Formula & Space group & System & Theory & Remark & Result \\
\hline
tetragonal In3 Pt1 Sc4 & P4/mmm, tetragonal & - & r2SCAN meta-GGA & - & density of electronic states g(E) within roughly 0.2 eV on either side of the Fermi level 0.710 states/eV per atom \\
rhombohedral Cd2 Te7 Zn5 & R3m, rhombohedral & Cd-site Sb (site 1 of 2), site fraction 1/6 & DFT (PBEsol) & doubtful & calculated largest eigenvalue gap in the neighborhood of the Fermi level 0.285 eV; calculated HOMO-LUMO energy gap ΔE$_{HL}$ 0.000 eV \\
monoclinic Br2 Pt1 Se2 & C2/m, monoclinic & - & DFT-LDA & doubtful: it includes the strain energy of another functional's geometry & enthalpy of formation -0.50 eV per atom \\
Al1 Pd2 & - & (001)-oriented slab, thickness ~15 Å, Au replacing the outermost Pd atoms & HSE06 hybrid DFT & doubtful & density of electronic states g(E) within roughly 0.2 eV on either side of the Fermi level 0.256 states/eV per atom \\
monoclinic Au5 Sc1 & C2/m, monoclinic & (010) surface, t$_{film}$ = 6.1 Å & DFT (PBEsol) & - & surface energy per unit area 1.33 J/m² \\
tetragonal In1 Mg1 Pt2 & I4/mmm, tetragonal & (100) surface, t$_{film}$ = 6.2 Å & DFT (PBEsol) & - & density of electronic states g(E) within roughly 0.2 eV on either side of the Fermi level 0.439 states/eV per atom \\
Cs3Y3Zn3BiSe8 & Cmcm & far pair & SOGGA & doubtful: it includes the strain energy of another functional's geometry & energy change ΔE on forming the pair from isolated defects -0.346 eV \\
monoclinic Al2 B1 Cu4 In1 S8 & C2, monoclinic & - & HSE06 hybrid DFT & - & B–neighbour distance averaged over the 4 closest atoms 1.977 Å; In–neighbour distance averaged over the 4 closest atoms 2.421 Å \\